Calculated properties

Q: What does r²SCAN give for Li solute atom at an Re lattice site near the I2 SF on (0001) of hexagonal Re (space group P6₃/mmc)?
A: The lithium Bader net charge at the nearest site to the fault plane is 0.83 e, the nearest-neighbor distance of Li on the site nearest the fault plane is 2.734 Å, the Q_Bader(Li), far from the fault is 0.82 e, the distance between Li and its closest neighboring atom, far from the fault is 2.722 Å and the defect relaxation volume away from the fault, in the bulk-like region is -2.1 Å^3.

Task: estimate the r²SCAN result for interstitial Li (Liᵢ) in tetragonal Ta (space group P4₂/mnm).
Answer: Bader charge on Li 0.76 e, μ(Li) 0 μ_B, trace of the relaxation volume tensor 10.5 Å^3 and shortest lithium-tantalum distance 2.25 Å

Q: What does r²SCAN give for Li interstitial in a-Hf₄₁Si₁₁N₄₈ (relaxed from the largest voids, site-averaged) (remark: a learned potential made the glass)?
A: The Bader charge of Li at the transition state of the easiest hop is 0.85 e, the Bader atomic volume of Li at the saddle point of the lowest-barrier jump is 3.2 Å^3, the Li magnetic moment at the saddle point of the easiest hop is 0 μ_B and the d_min(Li–X), X = any atom, at the lowest-energy-barrier saddle point is 1.99 Å.

Task: estimate the r²SCAN result for Li interstitial in a-TiSi₂O₆ (total cell charge +1, mean over cells of the lowest-energy site) (remark: a learned potential made the glass).
Answer: Bader charge of Li 0.92 e and total magnetisation 0.0 μ_B

Q: What does r²SCAN give for the Be–Li complex (Be_{Ga}–Liᵢ) in β-Ga₂O₃ (charge 0, on the Ga site with 4 O at 1.84 to 1.87 Å, atom: Li with 4 O at 1.79 to 1.94 Å, 1 Ga at 2.26 Å and 1 Be at 2.27 Å, part of the defect)?
A: The Li Bader charge q (ground state) is 0.83 e.

Q: What does r²SCAN give for substitutional Li on the Ti site (Li_{Ti}) in hexagonal TiB₂ (space group P6/mmm)?
A: The Bader charge on Li is 0.87 e, the μ(Li) is 0 μ_B, the trace of the relaxation volume tensor is -0.4 Å^3, the shortest lithium-boron distance is 2.37 Å and the shortest lithium-titanium distance is 3.01 Å.